Calculated properties

Q: What does r2SCAN give for tungsten mononitride (No. 186) (remark: doubtful: it includes the strain energy of another functional's geometry)?
A: The heat of formation is -0.28 eV atom⁻¹.
Measurements on WN (δ, WC-type, P-6m2) find a formation enthalpy of -24.5 kJ/mol (298 K).

Q: What does LAK give for Pd6GeSi2 (No. 189) (remark: doubtful: it includes the strain energy of another functional's geometry)?
A: The heat of formation is -0.46 eV atom⁻¹.

Q: What does SevenNet-0 (machine-learned potential) give for HfNbO4 (P21/c)?
A: The heat of formation is -2.96 eV atom⁻¹.

Task: estimate the PBEsol result for ordered Hf0.5Zr0.5N (No. 43).
Answer: heat of formation -1.89 eV atom⁻¹

Task: estimate the MACE-MPA-0 (machine-learned potential) result for LiHP2O6 (R32).
Answer: heat of formation -1.58 eV atom⁻¹

Q: What does SevenNet-l3i5 (machine-learned potential) give for ZrHfO4 (P21)?
A: The heat of formation is -3.45 eV atom⁻¹.

Task: estimate the PBE+D3(BJ) result for Al3B5N4P4 (Cm).
Answer: heat of formation -0.37 eV atom⁻¹

Task: estimate the optB88-vdW result for RuCoGaAl (No. 99) (remark: doubtful: it includes the strain energy of another functional's geometry).
Answer: heat of formation -0.40 eV atom⁻¹

Task: estimate the LDA result for Zn2ZrTiO6 (R3) (remark: doubtful: it includes the strain energy of another functional's geometry).
Answer: heat of formation -2.74 eV atom⁻¹

Q: What does PBEsol give for ordered NiSn0.75Si0.25 (No. 6)?
A: The heat of formation is -0.31 eV atom⁻¹.

Task: estimate the PBE result for Fe3Co2Pt (No. 164).
Answer: heat of formation -0.05 eV atom⁻¹

Task: estimate the BLYP result for TaW3C2 (No. 194) (remark: doubtful: it includes the strain energy of another functional's geometry).
Answer: heat of formation 0.17 eV atom⁻¹

Q: What does PBE give for ordered Cd0.5Zn0.5SnO3 (No. 146)?
A: The heat of formation is -1.46 eV atom⁻¹.

Q: What does PBE give for LuZrPt4 (No. 216) (remark: doubtful: it includes the strain energy of another functional's geometry)?
A: The heat of formation is -0.88 eV atom⁻¹.

Q: What does MACE-MPA-0 (machine-learned potential) give for ordered Mg0.75Cd0.125Zn0.125O (No. 12)?
A: The heat of formation is -2.42 eV atom⁻¹.

Task: estimate the LDA result for KLi2PS4 (I-42m).
Answer: heat of formation -1.16 eV atom⁻¹

Task: estimate the PET-OMat-S (machine-learned potential) result for HfTiCoSi2 (No. 119).
Answer: heat of formation -0.59 eV atom⁻¹

Q: What does r2SCAN give for TaW2Mo (Pmmm) (remark: doubtful: it includes the strain energy of another functional's geometry)?
A: The heat of formation is -0.10 eV atom⁻¹.

Task: estimate the LDA result for MoSeTe (No. 187).
Answer: heat of formation -0.50 eV atom⁻¹

Q: What does vdW-DF-cx give for YLuSi2O7 (C2/m) (remark: doubtful: it includes the strain energy of another functional's geometry)?
A: The heat of formation is -3.31 eV atom⁻¹.

Task: estimate the SevenNet-0 (machine-learned potential) result for Mn2PI (No. 8) (remark: doubtful: it relaxed to a cell whose proportions differ from the given one's by over 8%).
Answer: heat of formation -0.11 eV atom⁻¹

Q: What does PBEsol give for ordered Zn0.5Hg0.5S0.5Te0.5 (No. 25)?
A: The heat of formation is -0.32 eV atom⁻¹.

Q: What does vdW-DF-cx give for TiReTe4 (No. 187) (remark: doubtful: it includes the strain energy of another functional's geometry)?
A: The heat of formation is -0.16 eV atom⁻¹.

Task: estimate the PBEsol result for ZrRuSi2 (No. 26).
Answer: heat of formation -0.61 eV atom⁻¹

Q: What does PBE+U give for Eu2Rh3Sn5 (No. 36)?
A: The heat of formation is -0.58 eV atom⁻¹.

Q: What does PBEsol give for ordered Ga0.8In0.2N (No. 166)?
A: The heat of formation is -0.05 eV atom⁻¹.

Q: What does LDA give for SiZrO4 (No. 65)?
A: The heat of formation is -3.29 eV atom⁻¹.
In experiments on SiZrO4 (zircon, I41/amd), the formation enthalpy is -2035.5 kJ/mol (298 K, drop solution calorimetry).

Q: What does PBE+D3(BJ) give for Sn2NbSe3Te3 (No. 156)?
A: The heat of formation is -0.30 eV atom⁻¹.

Task: estimate the MACE-MPA-0 (machine-learned potential) result for YSc2Al2N5 (R3m).
Answer: heat of formation -1.48 eV atom⁻¹

Q: What does PET-OMat-S (machine-learned potential) give for Ga2AlB3N6 (P3m1)?
A: The heat of formation is -0.64 eV atom⁻¹.

Q: What does RPBE give for TiGeO4 (Pmn21) (remark: doubtful: it includes the strain energy of another functional's geometry)?
A: The heat of formation is -2.10 eV atom⁻¹.

Q: What does PBE give for MnP4 (I4/mmm) (started as Immm) (remark: not the ground state; doubtful: it includes the strain energy of another functional's geometry)?
A: The heat of formation is 0.19 eV atom⁻¹.